{"formula": "Mo2SSe2Te", "sg": "#11", "case": "neutral sulfur vacancy, 24-atom cell, from the pure elements", "xc": "DFT (LDA)", "remark": "doubtful: it includes the strain energy of another functional's geometry", "energy of formation [eV]": 3.60}
{"formula": "NbTaN2", "sg": "#44", "case": "neutral tantalum vacancy, 32-atom cell, from the pure elements", "xc": "PW91", "remark": "doubtful: it includes the strain energy of another functional's geometry", "energy of formation [eV]": 3.01}
{"formula": "titanium(IV) oxide-II", "case": "neutral lithium interstitial defect, 24-atom cell, O-rich", "xc": "SevenNet-l3i5 (machine-learned potential)", "energy of formation [eV]": -0.97}
{"formula": "trilithium arsenide", "sg": "#191", "case": "neutral lithium vacancy (6-fold site), 32-atom cell, As-rich", "xc": "PBE+D3(BJ)", "remark": "doubtful: it includes the strain energy of another functional's geometry", "energy of formation [eV]": 1.26}
{"formula": "delta-MoN", "sg": "P63mc", "case": "neutral Mo vacancy (site 1 of 2), 32-atom cell, N-rich", "xc": "DFT-PBE", "energy of formation [eV]": 0.17}
{"formula": "A-lanthanum sesquioxide", "case": "neutral copper interstitial defect, 30-atom cell, La-rich", "xc": "PET-OMat-S+D3(BJ) (machine-learned potential)", "energy of formation [eV]": 3.67}
{"formula": "MoSi3C4", "sg": "#156", "case": "neutral carbon self-interstitial, 32-atom cell, from the pure elements", "xc": "DFT (LDA)", "remark": "doubtful: it includes the strain energy of another functional's geometry", "energy of formation [eV]": 1.73}
{"formula": "CuCaF4", "sg": "#140", "case": "neutral hydrogen interstitial defect, 24-atom cell, from the pure elements", "xc": "DFT (LDA)", "remark": "doubtful: it includes the strain energy of another functional's geometry", "energy of formation [eV]": -1.95}